Computed values

| formula | space group | case | theory | vacuum work function [eV] |
|---|---|---|---|---|
| (11-20) Ni2Pt2Fe surface | R3m, no. 160 | 6.6 Å film | optB88-vdW | 4.5 |